[r²SCAN] Nd2Sr2O5 (space group Cmcm): density = 5.96 g/cm3, energy relative to competing phases = 44 meV per atom
[r2SCAN+rVV10] IrNb3Mo2Te8 (space group P1): density = 7.62 g/cm3, energy relative to competing phases = 64 meV per atom, cohesive energy (E_coh) = 4.69 eV per atom, DOS at E_F = 0.24 per eV per atom
[r2SCAN+rVV10] AsS3 (space group R32): density = 2.29 g/cm3, energy relative to competing phases = 91 meV per atom, cohesive energy (E_coh) = 3.09 eV per atom
[r²SCAN] CsTe4 (space group I4/mmm): density = 5.53 g/cm3, energy relative to competing phases = 216 meV per atom, cohesive energy (E_coh) = 2.22 eV per atom, DOS at E_F = 0.58 per eV per atom